DFT results

| Crystal | System | Theory | Remark | Energy of the transition state relative to the gas-phase reactant [eV] |
|---|---|---|---|---|
| dissociation of adsorbed BH$_{3}$ into adsorbed BH$_{2}$ and H on (CH$_{3}$)$_{3}$CN-precovered Mo(110) (1.7 (CH$_{3}$)$_{3}$CN per nm²) | slab area 1.75 × 10⁻¹⁴ cm² per cell | r2SCAN+rVV10//rev-vdW-DF2 | the same calculation in rev-vdW-DF2 missed its lab check on clean surfaces' barriers; any barrier to entering the layer is left out | -2.94 |
| elementary step CH$_{3}$C(CH$_{3}$)O* + * → CH$_{3}$C(CH$_{2}$)O* + H* on Ru(0001) | - | RPBE//rev-vdW-DF2 | - | 0.59 |